First-principles data

At the r2SCAN+rVV10 level, the (10-10) surface of TiNi3Zn2 (P-3m1) (10.6 Å film) shows an E_vac − EF of 4.04 eV.

At the PBEsol level, a (1 0 0)-oriented Al6Au2Pd surface (Immm, No. 71) (d_slab = 6.3 Å) shows an E_vac − EF of 4.66 eV.

At the HSE06 level, a (1 0 1)-oriented Ir5WV4 surface (P4/mmm, No. 123) (d_slab = 10.8 Å) shows an E_vac − EF of 4.37 eV.

According to r2SCAN, a (0 1 0)-oriented Rh6Mg5Te surface (Cmmm, No. 65) (d_slab = 13.1 Å) has an E_vac − EF of 4.19 eV.

According to LDA, a two-dimensional (2D) nanosheet of VP2S6 (R3, No. 146) (N = 2 layers) has an E_vac − EF of 5.90 eV.

According to HSE06, the (100) surface of CaAg3In (I4mm) (6.2 Å film) has an E_vac − EF of 3.34 eV.

According to MVS, the (101) surface of WRh (P4/mmm) (11.2 Å film) has an E_vac − EF of 5.11 eV.

At the PBEsol level, a (11-20)-oriented ZnV2N surface (R-3m, No. 166) (d_slab = 4.3 Å) shows an E_vac − EF of 3.92 eV.